DFT results

HSE06 on r2SCAN geometries gives an O atom (neighbours Ga at 1.86 Å (which has 4 O), Zn at 1.97 Å (4 O), In at 2.10 Å (4 O); 3.23 Å from the defect) at an O vacancy (charge +1; the missing O was bonded to 2 In and 1 Ga; nearest metals In at 2.1 Å, In at 2.2 Å, Ga at 3.0 Å, In at 3.2 Å and Ga at 3.5 Å) in InGaZnO4 in the amorphous state (remark: not checked against measurements; a learned potential made the glass; it may ionize in a larger cell; this form is never the stable one in HSE06) a ¹⁷O Fermi contact term of -42.0 MHz, a ¹⁷O hyperfine coupling Axx (smallest-magnitude principal value) of -31.8 MHz, an intermediate-magnitude principal component of the oxygen-17 hyperfine interaction of -32.0 MHz and a ¹⁷O hyperfine coupling Azz (largest-magnitude principal value) of -62.2 MHz.